Compound; Space group; Case; Method; Remark; Substitution energy [eV]
Rb2AgBr3; Pnma; Pb substituting for Ag, 1 in 8; r²SCAN+rVV10; doubtful: it includes the strain energy of another functional's geometry; 1.06